r²SCAN gives a near-interface H_i at the GaN(1-100)/Si3N4 interface (2.2 Å into the GaN from interface 2, bonded to 1 N at charge +1, bonded to 3 Ga at charge -1, Fermi level at the VBM of GaN, against H2 molecules) (remark: one site in one model; its rebonding leaves an atom further out short of a bond; the defect moves or rebonds away from this site; the H stays a proton, with its electrons on the stack's own atoms; not checked against measurements) a formation energy (charge 0) of 1.99 eV.
PBEsol at r2SCAN's lattice predicts that the complex formed by a Si atom occupying an In lattice site and a H interstitial in CuAu-I ordered InGaAs2 (In and Ga in alternate (001) planes (the real alloy is mostly random), charge 0, Cs symmetry, local vibrational mode: the 3rd highest of 5, a bend or wag of H across its bond to Si) has a harmonic wavenumber (64-site cell, one k-point) of 750 cm-1.
r2SCAN with HSE06 band edges predicts that a Ba atom occupying a Ca lattice site in fluorite calcium fluoride (in the growth that favours it most, with chemical potentials relative to the elements of -10.36 eV for Ba and -10.54 eV for Ca) (remark: the defect may not keep this charge in a larger cell; not checked against measurements) has a formation energy with Fermi level at valence band top (charge -2) of 19.93 eV.
optB86b-vdW on r2SCAN geometries gives Fe in solid solution in tungsten mononitride (#221) (rich limits set by the pure elements or spontaneous vacancies, ignoring other compounds) (remark: not checked against measurements; this route is in doubt) an equilibrium activation energy of diffusion as an interstitial, from its most stable site (W-rich) of 6.61 eV and an equilibrium activation energy of diffusion as an interstitial, from its most stable site (N-rich) of 6.61 eV.
DD-PBE0 on r2SCAN geometries gives an extra Ni atom in densified amorphous SiO2 (mean over cells' lowest sites) (remark: not checked against measurements; the glass is a bond-switching model; this method may prefer other sites) a transition level above valence band (+1/0) of 6.68 eV and a transition level above valence band (0/-1) of 7.30 eV.
r²SCAN predicts that substitutional magnesium on an tantalum site in a-TaB2 (mean over sites) (remark: not checked against measurements; a learned potential made the glass) has a substitution energy (against bulk Mg and bulk Ta) of 1.29 eV.
r2SCAN+rVV10 gives the etch step (*Si)GeCl3 → *SiCl + GeCl2(g) (GeCl2 leaving; once the site has reacted with 2 Cl2) on Cl-terminated Si0.5Ge0.5(100)-(2×1) with one Cl per dimer atom (at the Ge that starts bonded to Cl at 2.18, Cl at 2.18, Cl at 2.20, Cl at 2.77 and Si at 2.53 Å, whose 2.18 Å bond breaks, whose 2.53 Å bond breaks, 1.22 nm² cell) (remark: includes the strain of a crowded layer; may include the relief of strain in an etched pit; one random arrangement of the alloy; other bonds change too) a zero-point correction to the reaction energy (to the separated products) of -0.03 eV.
HSE gives a Be atom occupying an Al lattice site in corundum (alumina) (charge +2, spin 3/2, about C3 symmetry, nucleus: Al with 6 O at 1.83 to 2.00 Å, 2.0 Å from the atom with the most spin) (remark: the isotropic part lacks core polarization) an isotropic ²⁷Al hyperfine coupling a of -12.6 MHz and an axial ²⁷Al hyperfine coupling b (A∥ = a + 2b) of -0.04 MHz.
TASK gives an O vacancy near the interface of HfO2/SiO2 on Si(001) (model 2) (2.4 Å into the amorphous SiO2 from interface 3, the second interface of SiO2 with HfO2, at a site bonded to 2 Si) (remark: one site in one model; shallow levels aren't counted) a stable charge across the gap of Si of 0.00 e.
GGA-PBEsol predicts that Li on Ga's site in wurtzite GaN (P63mc) (neutral, 2 unpaired electrons) (remark: from a small supercell, whose images affect the defect strongly) has a distance from Li to N (the 2 nearest N) of 2.04 Å, a distance from Li to N (the 3rd nearest N) of 2.05 Å and a distance from Li to N (the 4th nearest N) of 2.06 Å.
r2SCAN+rVV10 gives an AbC BaC-stacked antiparallel heterobilayer of MgCl2 on SnS2 (sites lettered from the bottom, anions in capitals, strained to a common lattice) (remark: not checked against measurements) a valence band maximum relative to the vacuum above (at 0.28 of the way from Γ to M) of -6.998 eV, a share of the valence band maximum on layer 1 from the bottom of 100 %, a share of the valence band maximum on layer 2 from the bottom of 0.00 %, a conduction band minimum relative to the vacuum above (at M) of -5.066 eV, a share of the conduction band minimum on layer 1 from the bottom of 100 % and a share of the conduction band minimum on layer 2 from the bottom of 0.00 %.
HSE gives the complex formed by a La atom occupying a Zr lattice site and a Ti atom occupying a Zr lattice site in monoclinic zirconia (charge 0, spin 1/2, about C1 symmetry, nucleus: Ti with 6 O at 1.85 to 2.14 Å, part of the defect, 2.89 Å from the atom with the most spin) (remark: a lower, rearranged state exists) a net spin on the atom (in its Voronoi cell) of -0.015 electrons, a net s spin on the atom (in its PAW sphere) of -0.001 electrons, a net p spin on the atom (in its PAW sphere) of -0.001 electrons and a net d spin on the atom (in its PAW sphere) of -0.014 electrons.
r2SCAN+rVV10 predicts that adsorbed Zn cluster of size n = 5 on Al(111) (lowest form found, unreacted with the surface) (remark: this method missed its lab check; a larger cell may hold a lower, longer shape) has a binding energy per atom against isolated adatoms (positive if bound) of 0.39 eV, an energy to detach one atom as an isolated adatom of 0.54 eV, an energy per atom relative to the bulk metal of 0.34 eV, a binding energy per atom against free atoms (positive if bound) of 1.35 eV and an energy to split into adsorbed clusters of 3 and 2 atoms of 0.74 eV.
GGA-PBEsol gives a coherent, periodic (111) multilayer of perovskite-phase BaTiO3 and BaZrO3 (2 and 2 cation planes in turn, stress-free, space group P1) (remark: not checked against measurements) a lowest zone-center optical phonon (40-atom cell, no LO-TO splitting) of 43 cm-1 and a highest zone-center optical phonon (40-atom cell, no LO-TO splitting) of 802 cm-1.
DD-PBE0 on HSE06 geometries gives the complex formed by a Si atom occupying a Hf lattice site and a Sr atom occupying a Hf lattice site in monoclinic hafnium oxide (#14) (charge -1, spin 1/2, about C1 symmetry, nucleus: Hf with 7 O at 2.01 to 2.33 Å, 2.1 Å from the atom with the most spin) (remark: this charge is never the stable one) a net spin on the atom (in its Voronoi cell) of -0.002 electrons.
HSE predicts that Ru on Cd's site in zinc-blende CdTe (F-43m) (remark: spin-orbit coupling matters here, and is left out; less sure for a partly filled d or f shell; a charge may not be stable) has a transition level above valence band (+2/+1) of 0.15 eV and a transition level below conduction band (+2/+1) of 1.42 eV.
DD-r2SCAN predicts that the complex formed by a substitutional In atom and an O interstitial in diamond cubic silicon (net spin 0 μB at charge +1 and 1 μB at charge 0) (remark: such values missed their lab check) has a vertical emission energy if radiative (electron capture at charge +1) of 0.80 eV and a vertical photoionization energy (hole release from charge +1) of 0.35 eV.
r²SCAN gives an additional cobalt atom in the amorphous La2Hf2O7 matrix (charge -1, mean over cells' lowest sites) (remark: this method missed its lab check; a learned potential made the glass) a distance from Co to its nearest atom of 1.86 Å.
r²SCAN predicts that off-center substitutional N at the Cu site in Cu2Al3 (#164) (remark: not checked against measurements; a lower pair with a displaced host atom isn't counted) has a formation energy relative to that of N's most stable site (extreme Cu-rich limit, where a native defect costs no energy) of 0.08 eV.
HSE gives As on Ga's site next to Be on Ga's site in zinc-blende GaAs (F-43m) (in its lowest form at each charge) a lowest principal value of the elastic dipole (positive if it expands the crystal) (charge -1, Fermi level at the valence band top) of -2.5 eV, a middle principal value of the elastic dipole (positive if it expands the crystal) (charge -1, Fermi level at the valence band top) of -2.0 eV and a highest principal value of the elastic dipole (positive if it expands the crystal) (charge -1, Fermi level at the valence band top) of 0.6 eV.
RPBE on r2SCAN geometries predicts that Hf diffusion via vacancies in ruthenium monosilicide (#221) (on Ru's site, paired with a vacancy of Ru) (remark: the same calculation in r2SCAN missed its lab check; may not be converged with the cell's size; an upper bound) has an activation energy of diffusion at a fixed vacancy concentration of 2.83 eV.
HSE gives the complex formed by a Be atom occupying a B lattice site and a B vacancy defect in h-boron nitride (#194) (at the measured lattice, charge -1, spin 1/2, about C1 symmetry, nucleus: N with 3 B at 1.43 to 1.44 Å, 2.39 Å from the atom with the most spin) a net p spin on the atom (in its PAW sphere) of 0.030 electrons.
CCSD(T)//ωB97X-D3(BJ) gives gaseous Hf(iPr)Cl3 (name: trichloro(isopropyl)hafnium) (remark: not checked against measurements) a vertical ionization energy of 9.44 eV, an adiabatic ionization energy of 8.66 eV, a vertical electron affinity of 0.06 eV, an adiabatic electron affinity of 0.77 eV and an anion vertical detachment energy of 1.74 eV.
HSE predicts that a Ru atom occupying a Ti lattice site in tetragonal strontium titanate (charge 0, spin 1, about C1 symmetry, nucleus: Sr with 12 O at 2.65 to 2.87 Å, 3.39 Å from the atom with the most spin) (remark: some of the distortion may be the host's own; the isotropic part lacks core polarization) has an isotropic ⁸⁷Sr hyperfine coupling a of -0.34 MHz and an axial ⁸⁷Sr hyperfine coupling b (A∥ = a + 2b) of -0.11 MHz.
LAK on r2SCAN geometries predicts that an O atom (bonded to 3 Ga; 3.03 Å from the defect) at interstitial H (charge -1; as a hydroxyl; nearest metals Ga at 2.3 Å, Ga at 2.4 Å, Ga at 2.6 Å, Zn at 2.7 Å and Ga at 3.1 Å) in amorphous oxide of Ga and Zn in the atomic ratio 5:1 (remark: such values missed their lab check; a learned potential made the glass; metals trap two of the electrons) has a quadrupole coupling C_Q of ¹⁷O of 4.62 MHz.
LAK on r2SCAN geometries gives the nearest metal to an H on metal at an O vacancy holding two H (charge 0) in amorphous mixed oxide of indium, gallium and zinc in the atomic proportions 2:3:1 (remark: such values missed their lab check, which had only other elements; a learned potential made the glass; some sites include a lasting rearrangement of the glass) a size of the quadrupole coupling C_Q of ¹¹⁵In (mean over 5 sites where that is In) of 233 MHz, a size of the quadrupole coupling C_Q of ¹¹⁵In (lowest of 5 sites where that is In) of 134 MHz, a size of the quadrupole coupling C_Q of ¹¹⁵In (highest of 5 sites where that is In) of 300 MHz and a scatter (1σ) of the size of the quadrupole coupling C_Q of ¹¹⁵In (over 5 sites where that is In) of 64 MHz.
DD-PBE0 on HSE06 geometries predicts that Al on Ga's site next to Ti on Ga's site in beta-Ga2O3 (C2/m) (charge 0, spin 1/2, on the Ga site with 6 O at a mean 2.00 Å and the Ga site with 6 O at a mean 2.00 Å, about C1 symmetry, nucleus: Ti with 6 O at 1.96 to 2.15 Å, part of the defect and with the most spin) (remark: transition-metal guests' couplings missed their lab check; the orbital term is left out, and may be large) has an axial ⁴⁷Ti hyperfine coupling b (A∥ = a + 2b) of 17.3 MHz.
ωB97M-V/SMD//B3LYP-D4 gives the oxidative attack of H2O2 together with HCl on the Si–Si bond of the silicon model cluster SiF3-SiH3 in water (3 further explicit waters, etchant at 1 mol/L, its parts already together, multistep oxidation) (remark: this method missed its lab check) a Gibbs energy of the reactant complex relative to the separated reactants (25 °C) of 22.1 kJ/mol, a Gibbs energy of the intermediate relative to the separated reactants (adduct, 25 °C) of 50.8 kJ/mol, a Gibbs energy of the second transition state relative to the separated reactants (2 Si-O bonds form, Si-Si breaks and O-O breaks, 25 °C) of 64.1 kJ/mol and a Gibbs energy of the product complex relative to the separated reactants (25 °C) of -517.5 kJ/mol.
GGA-PBEsol gives interstitial Ar in α-quartz GeO2 (P3121) (in the lowest form on its migration path) (remark: not checked against measurements) a lowest principal value of the elastic dipole (positive if it expands the crystal) (charge 0) of 4.2 eV, a middle principal value of the elastic dipole (positive if it expands the crystal) (charge 0) of 5.8 eV and a highest principal value of the elastic dipole (positive if it expands the crystal) (charge 0) of 14.4 eV.
r2SCAN+rVV10 gives the band of the bend of NH bonded to two Si (mixed with the antisymmetric Si-N stretch of NH bonded to two Si; the higher in wavenumber of 2 such; 2 modes per cell) at the reacting site after the step Mo(CO)6 → Mo(CO)5* + CO on (0001) surface of β-Si3N4 bearing 6.0 NH2 and 6.0 NH per square nanometer (1.5 nm² cell) (remark: not checked against measurements; the product may have lower forms) an infrared intensity (per cell, field normal to the surface) of 28 km/mol.
B2GP-PLYP-D3(BJ)//ωB97X-D3(BJ) predicts that the gas-phase ion-pair formation e⁻ + Ge(hmds)(OH) → Ge(OH)⁺ + hmds⁻ + e⁻ (hmds: bis(trimethylsilyl)amido) (remark: not checked against measurements) has a thermochemical threshold energy at 0 K of 8.27 eV.
r2SCAN+rVV10 gives a free-standing (111) film of 6 cation layers cut from monoclinic (P21/c) Hf0.5Zr0.5O2 (Hf and Zr in alternate planes, bare, doped with 1 Sr for Hf and 1 O vacancy per 49 Å² cell, dopants in the middle layers) (remark: not checked against measurements) a mean effective coordination number of Sr of 6.1, a mean bond length of Sr of 2.445 Å, a mean Bader charge of Sr of 1.60 e, a shortest distance from Sr to O vacancy of 1.65 Å and a mean change in the bond vectors far from the dopants of 0.05 Å.